Computed values

Compound & Case & Functional & Remark & Result \\
\hline
a-SiO2 with an OH site density of 4.1 sites/nm² & reaction O-[C4H12NSi]* + Hf(MeCp)2Me(OMe) → O-Hf(MeCp)2(OMe)* + [C4H12NSi]Me (Hf(MeCp)2Me(OMe) = methoxo(methyl)bis(methylcyclopentadienyl)hafnium) at a full inhibitor layer of bis(dimethylamino)dimethylsilane (bound by SiMe2(NMe2)2 + H* → SiC4H12N* + C2H7N; 2.1 per nm²), 1.45 nm² cell & HSE06-D3(BJ)//r2SCAN+rVV10 & not checked against measurements; one patch of a glass that a learned potential made; the slab has a lower form & reaction energy to the adsorbed products, relative to the separated reactants -0.17 eV; ΔEr for non-interacting reactants going to non-interacting products -0.23 eV \\
surface reaction MoO2Br2_ads → MoOBr2_ads + O_ads on single-crystal Mo(110) & - & optB88-vdW//rev-vdW-DF2 & this method puts whole depositions too far uphill & ΔE of reaction with adsorbates at infinite separation -0.09 eV \\
clean Ru(0001) surface & reaction Ru(tmm)(CO)3 → Ru(tmm)(CO)2* + CO* (Ru(tmm)(CO)3 = tricarbonyl(trimethylenemethane)ruthenium) at a full inhibitor layer of thiophene (bound by thiophene → C4H4S*; 2.5 per nm²), less one molecule per cell,, 1.57 nm² cell & r2SCAN+rVV10 & not checked against measurements; the inhibitors move aside, over an unknown barrier & reaction energy to the adsorbed products, relative to the separated reactants -2.37 eV \\
reaction AlH2(Me-amd)* → AlH(Me-amd)* + H* on Rh(111) & Me-amd: N,N'-dimethylacetamidinate & rev-vdW-DF2 & this method puts whole depositions too far uphill; a bond is so stretched that an adsorbate may be little more than its pieces & ΔE of reaction with adsorbates at infinite separation -0.14 eV \\
hydroxylated monoclinic HfO2(001) with a bridging OH coverage of 7.6 per nm² & etch step HF(g) → F (on 1 Hf) + H (on 1 O) (HF splitting its H-F bond, starting over Hf and O), 1.06 nm² cell & HSE06-D3(BJ)//r2SCAN+rVV10 & not checked against measurements & reaction energy relative to the separated reactants -1.53 eV \\
surface reaction CH3CCH2_ads → CH3CCH_ads + H_ads on single-crystal W(110) & - & optB88-vdW//rev-vdW-DF2 & not checked against measurements & ΔE of reaction with adsorbates at infinite separation -1.34 eV \\
Si(100)-(2×1), with one Cl on each dimer atom & etch step (*Ge)SiCl3 → *GeCl + SiCl2(g) (SiCl2 leaving; once the site has reacted with 2 Cl2; Ge in place of two of the site's Si neighbours), 1.18 nm² cell & HSE06-D3(BJ)//r2SCAN+rVV10 & r2SCAN+rVV10 missed its lab check on desorption; includes the strain of a crowded layer & energy of reaction with the products at infinite separation 1.39 eV; desorption energy of the volatile product 0.35 eV \\
a-Si3N4 with 4.3 NH2/nm² and 4.3 NH/nm² & reaction N-H* + Si2Cl6 → N-SiCl3* + SiHCl3, 1.16 nm² cell & optB88-vdW//r2SCAN+rVV10 & not checked against measurements; its edge-sharing tetrahedra may be unusually reactive; one patch of a glass that a learned potential made; the slab has a lower form & reaction energy to the adsorbed products, relative to the separated reactants -1.66 eV; ΔEr for non-interacting reactants going to non-interacting products -1.10 eV; E_des of the gaseous product 0.57 eV \\
the reaction CH2* → CH* + H* on Ir(111) & - & r2SCAN+rVV10//rev-vdW-DF2 & not checked against measurements & ΔE of reaction with adsorbates at infinite separation -0.85 eV \\
PO_ads → O_ads + P_ads on NiSi(111), Ni/Si-terminated & - & rev-vdW-DF2 & not checked against measurements & ΔE of reaction with adsorbates at infinite separation -0.76 eV \\
reaction Al(CH3CH(CH2)CH3)2* + Ti(N(CH3)2)2Cl2* → Al(CH3CH(CH2)CH3)2Cl* + Ti(N(CH3)2)2Cl* on Al-terminated γ-TiAl(110) & - & r2SCAN+rVV10//rev-vdW-DF2 & this method puts whole depositions too far uphill; the slab's lower magnetic state isn't used & ΔE of reaction with adsorbates at infinite separation 0.09 eV \\
a-Al2O3 with an OH site density of 7.2 sites/nm² & reaction O-H* + MoO2Cl2 → O-MoO2Cl* + HCl at a full inhibitor layer of butyltrihydroxysilane (bound by Si(nBu)(OH)3 + OH* → SiC4H11O3* + H2O; 3.6 per nm²), less one molecule per cell,, 1.11 nm² cell & ωB97M-V//r2SCAN+rVV10 & not checked against measurements; one patch of a glass that a learned potential made; the slab has a lower form & reaction energy to the adsorbed products, relative to the separated reactants -1.00 eV \\
bond-breaking step that turns adsorbed CH3NH2 into adsorbed CH3NH plus hydrogen adatom on Al/Ni-terminated NiAl(110) & - & RPBE//rev-vdW-DF2 & not checked against measurements & ΔE of reaction with adsorbates at infinite separation 0.46 eV \\
CH3C(CH)CH2* dissociation into CH3CCH* and CH2* on Cu(111) & - & r2SCAN+rVV10//rev-vdW-DF2 & not checked against measurements & ΔE of reaction with adsorbates at infinite separation 0.94 eV \\